DFT results

Within r2SCAN, S-for-Si substitution at the (114)[1-10] symmetric tilt grain boundary in MoSi2 with the C11b structure (most stable site, one solute atom per 0.81 nm²) is found to have a shortest S-Mo distance from the solute of 2.31 Å, a shortest S-Si distance from the solute of 2.35 Å, a Bader charge of the S solute of -0.99 e and a Voronoi volume of the S solute of 14.9 Å³.
Within r2SCAN, S substituting for Si at the metastable form of the coincidence interface of tetragonal MoSi2(110) with O-terminated α-quartz SiO2(0001) (most stable site, one solute atom per 1.59 nm², matched at 9:7 surface cells, rotated by 19°, SiO2 strained by 4.4% and 4%) (remark: an idealized interface, with no sites tried inside the SiO2; the partner has distorted; the clean interface may be only metastable; the host has moments that may be an artifact) is found to have a shortest S-Mo distance from the solute of 2.30 Å, a shortest S-O distance from the solute of 2.98 Å, a shortest S-Si distance from the solute of 3.11 Å, a Bader charge of the S solute of -0.89 e and a Voronoi volume of the S solute of 20.5 Å³.